Calculated properties

Crystal & Symmetry & Case & Method & Remark & Static dielectric constant & observed \\
\hline
HfPbSi2O8 & I-4m2 & - & PBEsol & - & 12.7 & - \\
Na3Ba2CaP2Bi & Amm2 & - & r2SCAN+D4 & doubtful & 22.9 & - \\
CsLiZnS2 & I-4m2 & - & r2SCAN+D3(BJ) & - & 8.5 & - \\
AcBr2I & Cmcm & +2% uniaxial strain along [010] & r²SCAN & - & 9.8 & - \\
LaYMo2N6 & Pm & +2.4% uniaxial strain along [001], other dimensions held & PBEsol & doubtful & 27.5 & - \\
Na2In2SiGe3O12 & P1 & - & PBEsol & - & 8.9 & - \\
MgBe2HgTe4 & P-42m & - & r²SCAN & doubtful & 11.3 & - \\
LiNbO3-type magnesium titanate & - & +2% uniaxial strain along [11-20], other dimensions held & r²SCAN & - & 22.8 & unstrained MgTiO3 (R-3): static permittivity = 16 (ceramic, at 1 MHz) \\
LiTlZrF6 & P312 & +1.5% biaxial strain in the (0001) plane & r²SCAN & - & 9.2 & - \\
Cs2SeI4 & I4/mmm & -1.2% biaxial strain in the (001) plane & r²SCAN & - & 6.9 & - \\
GaInP2 & C2/m & - & r²SCAN & doubtful & 13.1 & - \\
BaSrB2S5 & P1 & - & r²SCAN & - & 7.9 & - \\